First-principles data

TlV3O8 (P21/m), at 300 K by DFT (r2SCAN) => a-axis lattice thermal conductivity of a single 100 nm grain 1.5 W/m-K, lattice thermal conductivity along the b axis within a single 100 nm grain 1.3 W/m-K, κ_L ∥ c (within one 100 nm grain) 0.44 W/m-K